Calculated properties

Yb2AgRu3Si4 in C222 by optB88-vdW (remark: doubtful: it includes the strain energy of another functional's geometry) → formation energy -0.6 eV/atom
AuIrO2 in P6_3/mmc by N12 → formation energy -0.2 eV/atom
CaPdBi2O6 in R3 by MACE-MPA-0 (machine-learned potential) → formation energy -1.5 eV/atom
Mn3Fe5 in R32 by optB88-vdW (remark: doubtful: it includes the strain energy of another functional's geometry) → formation energy 0.4 eV/atom